We ran r2SCAN+rVV10 on tetragonal AgCuSnTe4Zn [I-4, no. 82] (temperature: 300) and found that its lattice thermal conductivity κ_L in the c direction at 300 K from the phonon BTE with the r2SCAN functional is 3.12 W/m·K.
When Mg2IrIn [F-43m] is calculated with r²SCAN, the formation energy per atom is -0.28 eV atom⁻¹.
We ran Eliashberg theory (on r2SCAN's linear response, with PBEsol's spin-orbit correction) on cubic Hf3N4Sc [Pm-3m, no. 221] and found that its r2SCAN electronic specific heat coefficient γ, including any spin-orbit correction is 8.27 mJ/(mol K²), its anisotropic Eliashberg Tc with the r2SCAN functional (incl. SOC correction, if any) is 5.8 K, its λ_ep is 0.622, its superconducting critical temperature T_c (isotropic Migdal–Eliashberg, r2SCAN, with any spin–orbit coupling correction) is 5.2 K, its relative width of the superconducting gap distribution on the Fermi surface in r2SCAN, with any spin-orbit coupling correction is 65 % and its clean-limit London penetration depth (r2SCAN, with any spin-orbit correction) is 31 nm.
When wolframite-type scandium niobate is calculated with r²SCAN, the Debye velocity v_D is 4.20 km/s, the maximum sound velocity over all directions is 8.53 km/s, the lowest elastic wave velocity along any direction is 2.83 km/s, the longitudinal acoustic impedance of the polycrystalline aggregate is 36.1 MRayl and the amorphous limit of the lattice thermal conductivity at 300 K from the Cahill model is 1.28 W/m·K.